According to LAK on r2SCAN geometries, a Zn atom (neighbours O at 1.92, 1.94 and 2.21 Å; H at 1.65 Å; nearest metal Zn at 2.93 Å; 1.65 Å from the defect) at an O vacancy holding one H (charge 0; as H on metal; the missing O was bonded to 1 In, 1 Ga and 1 Zn; nearest metals Zn at 1.9 Å, In at 2.2 Å, Ga at 2.9 Å, Zn at 3.3 Å and Zn at 3.7 Å) in amorphous In-Ga-Zn-O (In:Ga:Zn = 1:3:2) (remark: a learned potential made the glass; this form is never the stable one in HSE06) has a Ns↑ − Ns↓ in the atom's PAW sphere of 0.015 electrons, an α minus β p-electron population in the atom's PAW sphere of 0.016 electrons and a d-orbital spin population in the atom's PAW sphere of 0.004 electrons.
At the r2SCAN level, an O atom (neighbours Ga at 1.83 Å (which has 3 O), Ga at 1.89 Å (3 O), Ga at 2.01 Å (6 O); 2.16 Å from the defect) at an O vacancy holding one H (charge 0; as H on metal; the missing O was bonded to 3 Ga; nearest metals Ga at 1.4 Å, Ga at 1.8 Å, Ga at 2.6 Å, Ga at 3.4 Å and Ga at 3.5 Å) in Ga₂O₃ in the amorphous state (remark: a learned potential made the glass; this form is never the stable one in HSE06) shows a Ns↑ − Ns↓ in the atom's PAW sphere of 0.005 electrons and an α minus β p-electron population in the atom's PAW sphere of 0.067 electrons.
According to HSE06 on r2SCAN geometries, an In atom (neighbours O at 2.04, 2.07, 2.10, 2.12 and 2.23 Å; nearest metal In at 3.19 Å; 2.45 Å from the defect) at an O vacancy (charge +1; the missing O was bonded to 3 In and 1 Zn; nearest metals In at 2.0 Å, In at 2.3 Å, Zn at 2.4 Å, In at 2.4 Å and Zn at 3.2 Å) in amorphous In-Ga-Zn oxide (In:Ga:Zn = 4:1:1) (remark: a learned potential made the glass; it may ionize in a larger cell; this form is never the stable one in HSE06) has a Ns↑ − Ns↓ in the atom's PAW sphere of 0.004 electrons, an α minus β p-electron population in the atom's PAW sphere of -0.001 electrons and a d-orbital spin population in the atom's PAW sphere of 0.000 electrons.
According to r2SCAN, a Ga atom (neighbours O at 1.87, 1.96, 2.13 and 2.21 Å; nearest metal Zn at 3.02 Å; 1.76 Å from the defect) with the most spin in its sphere at an O vacancy (charge +1; the missing O was bonded to 2 Ga and 1 Zn; nearest metals Ga at 1.8 Å, Zn at 2.1 Å, Ga at 2.5 Å, In at 3.4 Å and In at 3.7 Å) in InGaZnO₄ (amorphous, low density, 5.24 g/cm³) (remark: a learned potential made the glass; this form is never the stable one in HSE06) has a Ns↑ − Ns↓ in the atom's PAW sphere of 0.170 electrons, an α minus β p-electron population in the atom's PAW sphere of 0.107 electrons and a d-orbital spin population in the atom's PAW sphere of -0.003 electrons.
According to r2SCAN, a Ga atom (neighbours O at 1.82, 1.84 and 1.84 Å; nearest metal Ga at 3.16 Å; 1.8 Å from the defect) with the most spin in its sphere at an O vacancy (charge +1; the missing O was bonded to 1 In and 2 Ga; nearest metals Ga at 1.8 Å, In at 2.1 Å, Ga at 2.6 Å, Ga at 3.4 Å and Ga at 3.7 Å) in amorphous In-Ga-Zn-O (In:Ga:Zn = 2:3:1) (remark: a learned potential made the glass; this form is never the stable one in HSE06) has a Ns↑ − Ns↓ in the atom's PAW sphere of 0.049 electrons, an α minus β p-electron population in the atom's PAW sphere of 0.067 electrons and a d-orbital spin population in the atom's PAW sphere of 0.010 electrons.
At the HSE06 on r2SCAN geometries level, a Ga atom (neighbours O at 1.82, 1.86, 1.94 and 2.20 Å; nearest metal Zn at 2.92 Å; 1.7 Å from the defect) at an O vacancy (charge +1; the missing O was bonded to 1 In and 2 Ga; nearest metals Ga at 1.7 Å, Ga at 1.9 Å, In at 2.6 Å, Ga at 3.1 Å and Zn at 3.4 Å) in amorphous In-Ga-Zn-O (In:Ga:Zn = 2:1:2) (remark: a learned potential made the glass; this form is never the stable one in HSE06) shows a Ns↑ − Ns↓ in the atom's PAW sphere of 0.046 electrons, an α minus β p-electron population in the atom's PAW sphere of 0.064 electrons and a d-orbital spin population in the atom's PAW sphere of 0.011 electrons.
At the r2SCAN level, an H atom (neighbours Ga at 1.59 Å (which has 3 O), Ga at 1.90 Å (5 O); nearest O at 2.58 and 2.66 Å) at an O vacancy holding one H (charge 0; as H on metal; the missing O was bonded to 3 Ga; nearest metals Ga at 1.8 Å, Ga at 2.0 Å, Ga at 2.1 Å, Ga at 3.2 Å and Ga at 3.4 Å) in amorphous Ga-Zn oxide (Ga:Zn = 5:1) (remark: a learned potential made the glass; it may ionize in a larger cell; this form is never the stable one in HSE06) shows a Ns↑ − Ns↓ in the atom's PAW sphere of 0.010 electrons.
According to HSE06 on r2SCAN geometries, an In atom (neighbours O at 2.08, 2.12, 2.15 and 2.28 Å; nearest metal Ga at 3.06 Å; 1.82 Å from the defect) with the most spin in its sphere at an O vacancy (charge +1; the missing O was bonded to 3 In; nearest metals In at 1.8 Å, In at 2.1 Å, In at 2.3 Å, In at 3.1 Å and Ga at 3.3 Å) in amorphous In-Ga-Zn oxide (In:Ga:Zn = 2:1:1) (remark: a learned potential made the glass; it may ionize in a larger cell; this form is never the stable one in HSE06) has a Ns↑ − Ns↓ in the atom's PAW sphere of 0.122 electrons, an α minus β p-electron population in the atom's PAW sphere of 0.063 electrons and a d-orbital spin population in the atom's PAW sphere of 0.006 electrons.
According to r2SCAN, a Zn atom (neighbours O at 1.95, 2.00, 2.06 and 2.23 Å; nearest metal Zn at 2.73 Å; 1.96 Å from the defect) at an O vacancy (charge +1; the missing O was bonded to 1 Ga and 2 Zn; nearest metals Zn at 1.6 Å, Zn at 2.0 Å, Ga at 2.8 Å, Ga at 3.2 Å and Ga at 3.4 Å) in amorphous GaZnO_x (Ga/Zn = 1/1) (remark: a learned potential made the glass; this form is never the stable one in HSE06) has a Ns↑ − Ns↓ in the atom's PAW sphere of 0.025 electrons, an α minus β p-electron population in the atom's PAW sphere of 0.030 electrons and a d-orbital spin population in the atom's PAW sphere of 0.015 electrons.
At the r2SCAN level, a Zn atom (neighbours O at 1.93, 1.96, 2.05 and 2.06 Å; H at 1.87 Å; nearest metal Zn at 2.77 Å; 1.87 Å from the defect) at interstitial H (charge 0; as H on metal; nearest metals Zn at 1.6 Å, Zn at 1.9 Å, In at 2.4 Å, Zn at 3.1 Å and Zn at 3.2 Å) in amorphous InZnO_x (In/Zn = 1/1) (remark: a learned potential made the glass; the structure isn't a minimum in HSE06; this form is never the stable one in HSE06) shows a Ns↑ − Ns↓ in the atom's PAW sphere of -0.006 electrons, an α minus β p-electron population in the atom's PAW sphere of -0.005 electrons and a d-orbital spin population in the atom's PAW sphere of 0.045 electrons.
According to r2SCAN, an O atom (neighbours Ga at 1.86 Å (which has 4 O), Zn at 1.96 Å (4 O), Zn at 1.97 Å (4 O), Zn at 2.49 Å (5 O); 2.42 Å from the defect) at an O vacancy (charge +1; the missing O was bonded to 2 Ga and 1 Zn; nearest metals Zn at 1.8 Å, Ga at 1.9 Å, Ga at 2.3 Å, Zn at 2.8 Å and Ga at 3.4 Å) in amorphous GaZnO_x (Ga/Zn = 1/2) (remark: a learned potential made the glass; it may ionize in a larger cell; this form is never the stable one in HSE06) has a Ns↑ − Ns↓ in the atom's PAW sphere of 0.011 electrons and an α minus β p-electron population in the atom's PAW sphere of 0.081 electrons.
According to r2SCAN, an In atom (neighbours O at 2.01, 2.11, 2.13 and 2.22 Å; nearest metal In at 3.15 Å; 2.02 Å from the defect) at an O vacancy (charge +1; the missing O was bonded to 2 In and 1 Zn; nearest metals Zn at 2.0 Å, In at 2.0 Å, In at 2.0 Å, In at 3.6 Å and Zn at 3.6 Å) in amorphous InZnO_x (In/Zn = 2/1) (remark: a learned potential made the glass; the structure isn't a minimum in HSE06; it may ionize in a larger cell; this form is never the stable one in HSE06) has a Ns↑ − Ns↓ in the atom's PAW sphere of 0.005 electrons, an α minus β p-electron population in the atom's PAW sphere of 0.007 electrons and a d-orbital spin population in the atom's PAW sphere of 0.006 electrons.
At the r2SCAN level, an O atom (neighbours Ga at 1.83 Å (which has 5 O), Ga at 1.90 Å (5 O), In at 2.11 Å (4 O); 3.2 Å from the defect) at an O vacancy (charge +1; the missing O was bonded to 1 In and 3 Ga; nearest metals Ga at 2.1 Å, In at 2.1 Å, Ga at 2.2 Å, Ga at 2.4 Å and Ga at 3.2 Å) in amorphous InGaO_x (In/Ga = 1/2) (remark: a learned potential made the glass; it may ionize in a larger cell; this form is never the stable one in HSE06) shows a Ns↑ − Ns↓ in the atom's PAW sphere of 0.009 electrons and an α minus β p-electron population in the atom's PAW sphere of 0.056 electrons.
At the HSE06 on r2SCAN geometries level, a Zn atom (neighbours O at 1.84, 1.89 and 1.91 Å; nearest metal Zn at 2.97 Å; 4.65 Å from the defect) at an O vacancy (charge +1; the missing O was bonded to 1 Ga and 3 Zn; nearest metals Zn at 1.8 Å, Ga at 1.8 Å, Zn at 2.4 Å, Zn at 2.7 Å and Zn at 3.3 Å) in amorphous In-Ga-Zn oxide (In:Ga:Zn = 1:3:6) (remark: a learned potential made the glass; this form is never the stable one in HSE06) shows a Ns↑ − Ns↓ in the atom's PAW sphere of 0.003 electrons, an α minus β p-electron population in the atom's PAW sphere of 0.004 electrons and a d-orbital spin population in the atom's PAW sphere of 0.002 electrons.
According to HSE06 on r2SCAN geometries, an O atom (neighbours In at 2.13 Å (which has 4 O), In at 2.13 Å (5 O), In at 2.30 Å (4 O), In at 2.45 Å (6 O); 2.48 Å from the defect) at an O vacancy (charge +1; the missing O was bonded to 3 In and 1 Zn; nearest metals In at 1.7 Å, Zn at 2.4 Å, In at 2.7 Å, In at 2.9 Å and In at 2.9 Å) in amorphous InZnO_x (In/Zn = 5/1) (remark: a learned potential made the glass; it may ionize in a larger cell; this form is never the stable one in HSE06) has a Ns↑ − Ns↓ in the atom's PAW sphere of 0.013 electrons and an α minus β p-electron population in the atom's PAW sphere of 0.048 electrons.
According to r2SCAN, an O atom (neighbours Zn at 1.98 Å (which has 4 O), Zn at 2.03 Å (4 O), In at 2.11 Å (3 O), In at 2.34 Å (5 O); 3.35 Å from the defect) at an O vacancy holding one H (charge 0; as H on metal; the missing O was bonded to 1 In and 2 Zn; nearest metals In at 1.7 Å, Zn at 2.2 Å, Zn at 2.5 Å, Zn at 2.6 Å and Zn at 3.1 Å) in amorphous In-Zn oxide (In:Zn = 1:5) (remark: a learned potential made the glass; this form is never the stable one in HSE06) has a Ns↑ − Ns↓ in the atom's PAW sphere of 0.002 electrons and an α minus β p-electron population in the atom's PAW sphere of 0.051 electrons.
At the r2SCAN level, a Ga atom (neighbours O at 1.81, 1.84, 1.86 and 1.89 Å; nearest metal Zn at 2.83 Å; 3.3 Å from the defect) at interstitial H (charge 0; as H on metal; nearest metals Zn at 1.6 Å, Zn at 1.7 Å, Zn at 2.6 Å, Zn at 2.7 Å and Ga at 3.3 Å) in amorphous GaZnO_x (Ga/Zn = 1/5) (remark: a learned potential made the glass; the structure isn't a minimum in HSE06; this form is never the stable one in HSE06) shows a Ns↑ − Ns↓ in the atom's PAW sphere of -0.001 electrons, an α minus β p-electron population in the atom's PAW sphere of -0.001 electrons and a d-orbital spin population in the atom's PAW sphere of 0.001 electrons.
According to HSE06 on r2SCAN geometries, an O atom (neighbours Ga at 1.83 Å (which has 3 O), Ga at 1.91 Å (5 O), Ga at 1.93 Å (5 O); 2.63 Å from the defect) at an O vacancy (charge +1; the missing O was bonded to 4 Ga; nearest metals Ga at 1.9 Å, Ga at 2.2 Å, Ga at 2.3 Å, Ga at 2.4 Å and Ga at 3.5 Å) in amorphous InGaO_x (In/Ga = 1/5) (remark: a learned potential made the glass; it may ionize in a larger cell; this form is never the stable one in HSE06) has a Ns↑ − Ns↓ in the atom's PAW sphere of 0.009 electrons and an α minus β p-electron population in the atom's PAW sphere of 0.046 electrons.
According to HSE06 on r2SCAN geometries, a Zn atom (neighbours O at 1.91 and 1.94 Å; H at 1.67 and 1.70 Å; nearest metal Zn at 2.79 Å; 1.67 Å from the defect) at an O vacancy holding two H (charge +1; as two H on metals; the missing O was bonded to 4 Zn; nearest metals Zn at 1.7 Å, Zn at 2.0 Å, Zn at 2.5 Å, Zn at 3.2 Å and Zn at 3.5 Å) in amorphous In-Zn oxide (In:Zn = 1:3) (remark: a learned potential made the glass; the structure isn't a minimum in HSE06; this form is never the stable one in HSE06) has a Ns↑ − Ns↓ in the atom's PAW sphere of 0.000 electrons, an α minus β p-electron population in the atom's PAW sphere of 0.037 electrons and a d-orbital spin population in the atom's PAW sphere of 0.031 electrons.
At the r2SCAN level, an O atom (neighbours Ga at 1.89 Å (which has 5 O), Zn at 2.04 Å (4 O), Ga at 2.08 Å (5 O), In at 2.25 Å (5 O); H at 2.21 Å; 2.21 Å from the defect) at interstitial H (charge 0; as H on metal; nearest metals Zn at 1.8 Å, Zn at 2.1 Å, Ga at 2.4 Å, Zn at 2.4 Å and Zn at 2.9 Å) in amorphous In-Ga-Zn-O (In:Ga:Zn = 1:1:4) (remark: a learned potential made the glass; this form is never the stable one in HSE06) shows a Ns↑ − Ns↓ in the atom's PAW sphere of 0.004 electrons and an α minus β p-electron population in the atom's PAW sphere of 0.093 electrons.
At the r2SCAN level, an O atom (neighbours Ga at 1.84 Å (which has 4 O), Ga at 1.96 Å (3 O), Zn at 2.10 Å (4 O), Ga at 2.33 Å (5 O); 2.71 Å from the defect) at an O vacancy (charge +1; the missing O was bonded to 1 In and 2 Ga; nearest metals Ga at 1.7 Å, In at 2.7 Å, Ga at 2.9 Å, Ga at 3.0 Å and Zn at 3.1 Å) in amorphous In-Ga-Zn-O (In:Ga:Zn = 1:2:1) (remark: a learned potential made the glass; this form is never the stable one in HSE06) shows a Ns↑ − Ns↓ in the atom's PAW sphere of 0.007 electrons and an α minus β p-electron population in the atom's PAW sphere of 0.047 electrons.
At the r2SCAN level, an O atom (neighbours Ga at 1.88 Å (which has 4 O), Zn at 2.00 Å (4 O), In at 2.10 Å (4 O), Zn at 2.21 Å (5 O); 3.78 Å from the defect) at an O vacancy (charge +1; the missing O was bonded to 2 In and 2 Zn; nearest metals In at 2.0 Å, Zn at 2.0 Å, In at 2.5 Å, Zn at 2.6 Å and Zn at 3.5 Å) in amorphous In-Ga-Zn-O (In:Ga:Zn = 1:1:2) (remark: a learned potential made the glass; this form is never the stable one in HSE06) shows a Ns↑ − Ns↓ in the atom's PAW sphere of 0.003 electrons and an α minus β p-electron population in the atom's PAW sphere of 0.040 electrons.
At the LAK on r2SCAN geometries level, an In atom (neighbours O at 2.11, 2.14, 2.30, 2.35, 2.39 and 2.56 Å; nearest metal Ga at 3.03 Å; 2.07 Å from the defect) at an O vacancy (charge +1; the missing O was bonded to 2 In and 1 Ga; nearest metals Ga at 1.7 Å, In at 2.0 Å, In at 2.1 Å, In at 3.1 Å and Ga at 3.2 Å) in amorphous In-Ga-Zn-O (In:Ga:Zn = 4:2:3) (remark: a learned potential made the glass; this form is never the stable one in HSE06) shows a Ns↑ − Ns↓ in the atom's PAW sphere of 0.033 electrons, an α minus β p-electron population in the atom's PAW sphere of 0.038 electrons and a d-orbital spin population in the atom's PAW sphere of 0.009 electrons.
According to HSE06 on r2SCAN geometries, an O atom (neighbours Ga at 1.89 Å (which has 4 O), Ga at 1.91 Å (4 O), Ga at 1.96 Å (4 O); 1.65 Å from the defect) at an O vacancy (charge +1; the missing O was bonded to 3 Ga; nearest metals Ga at 1.6 Å, Ga at 1.8 Å, Ga at 1.9 Å, Ga at 3.3 Å and Zn at 3.5 Å) in amorphous GaZnO_x (Ga/Zn = 2/1) (remark: a learned potential made the glass; it may ionize in a larger cell; this form is never the stable one in HSE06) has a Ns↑ − Ns↓ in the atom's PAW sphere of 0.017 electrons and an α minus β p-electron population in the atom's PAW sphere of 0.042 electrons.